Calculations on BMn3N3 (P4/mmm) with r2SCAN meta-GGA yield a net magnetic moment of 1.79 μB per atom.
With GFN1-xTB (tight binding), we obtain for Se3W (P4/ncc) (under biaxial strain of -3% in the (001) plane, other dimensions fixed) (remark: doubtful: it relaxed to a cell whose proportions differ from the given one's by over 8%) a calculated smallest direct gap of 0.494 eV.
Calculations on AlBa2O6Ta (Fm-3m) with GW (G0W0@PBE) yield a calculated smallest direct gap of 5.206 eV.
With DFT (PBEsol), we obtain for HgMnSe2 (R3m) (remark: not the ground state; doubtful) a density of states within about 0.2 eV of the Fermi level of 0.043 states/eV per atom and a spin polarisation near the Fermi level of 40.38 %.
Calculations on YAl2N3 (P21/m) with r2SCAN meta-GGA yield a volume of 10.8 Å³ per atom.
In the lab, Si0.5Ge0.5 (alloy, amorphous) shows an optical gap of 1.43 eV (film, hydrogenated a-Si,Ge:H, about 50 at.% Ge, magnetron sputtered, Tauc plot). With DFT (PBEsol), we obtain for GeSi (P-6m2) ([11-20] axis strained by +2%, remaining dimensions unchanged) (remark: doubtful: the gap is so narrow that the bands may be crossed or inverted) a calculated band gap of 0.09 eV.
In experiments on BaO3Ti (Pm-3m), the band gap is 3.41 eV (thermal gap from high-temperature equilibrium conductivity (above 600 C), conductivity minimum vs PO2). With GW (G0W0@PBEsol), we obtain for cubic BaO3Ti a calculated smallest direct gap of 3.312 eV.
Calculations on C2SbTa (P3m1) with PBE+D3(BJ) yield a formation energy of 0.61 eV per atom.
With DFT (PBEsol), we obtain for Mg5STe4 (R3m) a formation energy of -0.90 eV per atom.
Calculations on HfO6Si2 (C2) with DFT (PBEsol) yield a mean distance from the Hf site to its 4 nearest neighbours of 1.931 Å.
With DFT (PBEsol), we obtain for zinc-blende GeC (F-43m) a mean electron effective mass of 0.32 electron masses.
Calculations on SnGeS2 (R3m) with PET-OMAD-S (machine-learned potential) yield a lowest optical phonon at the zone centre (negative if imaginary) of 32.12 cm⁻¹.
With DFT (PBE), we obtain for Ag2AuSn (Pmm2) a density of states within about 0.2 eV of the Fermi level of 0.274 states/eV per atom.
With HSE06@PBE, we obtain for a two-dimensional structure of As2Se3 (at the lattice parameters of As2S3) a calculated band gap of 1.83 eV.
With HSEsol, we obtain for CoSe (P6_3/mmc) a calculated band gap of 0.00 eV.
Calculations on Nb2O10TaV (Pm) with DFT (PBE) yield a hole mass (harmonic mean over directions) of 2.390 m_e.